Simulation summary

HSE06 gives Ag4SiSe4 (010) (Cm, No. 8) (17.6 Å film) (remark: doubtful: it includes the strain energy of another functional's geometry) a surface energy of 0.17 J/m2.
PBEsol gives AlY6Te2 (10-10) (P-62m, No. 189) (21.3 Å film) a surface energy of 0.80 J/m2.
PET-OMat-S (machine-learned potential) gives Ga4NiPd2Ca (10-10) (R-3m, No. 166) (6.0 Å film) a surface energy of 1.00 J/m2.
LDA predicts that the (100) surface of Ni4Zn3Ge (I4/mmm) (3.8 Å film) (remark: doubtful: it includes the strain energy of another functional's geometry) has a surface energy of 2.28 J/m2.
PBEsol predicts that CuCs5As2 (10-10) (R-3m, No. 166) (5.3 Å film) has a surface energy of 0.21 J/m2.
r2SCAN+SOC predicts that InCu3Au2 (10-10) (P-62m, No. 189) (4.2 Å film) (remark: doubtful: it includes the strain energy of another functional's geometry) has a surface energy of 1.18 J/m2.
r2SCAN predicts that the (11-20) surface of SrPtO3 (R-3) (8.3 Å film) has a surface energy of 1.06 J/m2.
PET-OMat-S (machine-learned potential) predicts that the (10-10) surface of Y3RhPd2Sn3 (P-62m) (19.5 Å film) has a surface energy of 1.13 J/m2.
r2SCAN+rVV10 predicts that TlNaO2 (101) (I4_1/amd, No. 141) (8.5 Å film) has a surface energy of 0.77 J/m2.
PBEsol+U gives NiBaO2 (100) (Cmcm, No. 63) (11.3 Å film) (remark: doubtful: it includes the strain energy of another functional's geometry) a surface energy of 1.35 J/m2.
HISS predicts that the (100) surface of Pt2AgGa2 (P4/mbm) (11.1 Å film) (remark: doubtful: it includes the strain energy of another functional's geometry) has a surface energy of 1.71 J/m2.
r2SCAN+rVV10 predicts that rhombohedral Ni3Se2 (10-10) (10.3 Å film) has a surface energy of 1.21 J/m2.
PET-OMAD-S+D3(BJ) (machine-learned potential) predicts that the (110) surface of ZnCN2 (I-42d) (9.3 Å film) has a surface energy of 0.49 J/m2.
HISS predicts that Fe3La2 (10-10) (P-3m1, No. 164) (3.5 Å film) (remark: doubtful: it includes the strain energy of another functional's geometry) has a surface energy of 0.99 J/m2.
HSE06 gives VNa2KSe4 (100) (I-42m, No. 121) (7.5 Å film) a surface energy of 0.14 J/m2.
vdW-DF gives AlAg (100) (P4/mmm, No. 123) (10.0 Å film) (remark: doubtful: it includes the strain energy of another functional's geometry) a surface energy of 0.80 J/m2.
r2SCAN gives the (11-20) surface of Sc6ReO12 (R-3) (9.2 Å film) a surface energy of 1.31 J/m2.
PET-OMAD-S (machine-learned potential) gives In3IrCa3Ge2 (10-10) (P-62m, No. 189) (6.3 Å film) a surface energy of 0.93 J/m2.
HSE12s predicts that the (010) surface of Ti2Te3 (C2/m) (7.5 Å film) (remark: doubtful: it includes the strain energy of another functional's geometry) has a surface energy of 0.62 J/m2.
SOGGA gives InPt2Y (010) (P2_1/m, No. 11) (10.9 Å film) (remark: doubtful: it includes the strain energy of another functional's geometry) a surface energy of 1.58 J/m2.
r2SCAN-L predicts that CsBrF6 (11-20) (R-3m, No. 166) (14.4 Å film) (remark: doubtful: it includes the strain energy of another functional's geometry) has a surface energy of 0.12 J/m2.
PBEsol gives the (11-20) surface of Hf2PbC (P63/mmc) (5.0 Å film) a surface energy of 2.13 J/m2.
SCAN+rVV10 predicts that IrBa2O4 (100) (I4/mmm, No. 139) (8.0 Å film) (remark: doubtful: it includes the strain energy of another functional's geometry) has a surface energy of 1.19 J/m2.
HSE06 gives PbHgSr (11-20) (P6_3mc, No. 186) (10.0 Å film) (remark: doubtful: it includes the strain energy of another functional's geometry) a surface energy of 0.59 J/m2.
r2SCAN gives AlCoIrMn (110) (F-43m, No. 216) (10.3 Å film) a surface energy of 2.29 J/m2.
PBEsol predicts that V2BaO6 (010) (P2_1/c, No. 14) (10.6 Å film) has a surface energy of 0.55 J/m2.
MACE-MPA-0 (machine-learned potential) gives ULi3O4 (100) (I4/mmm, No. 139) (8.9 Å film) a surface energy of 0.46 J/m2.
r2SCAN gives Au2RbPSe4 (010) (I222, No. 23) (4.0 Å film) a surface energy of 0.12 J/m2.
PBEsol+SOC gives NiCo (11-20) (P-6m2, No. 187) (3.7 Å film) a surface energy of 2.87 J/m2.
PBEsol predicts that Al2NiPd6 (001) (Fmmm, No. 69) (12.0 Å film) has a surface energy of 1.75 J/m2.
PBEsol gives the (0001) surface of Pt3Al2 (P63/mmc) (13.0 Å film) a surface energy of 1.30 J/m2.
PET-OMat-S (machine-learned potential) predicts that the (10-11) surface of V2Ru (P-3m1) (10.7 Å film) has a surface energy of 2.98 J/m2.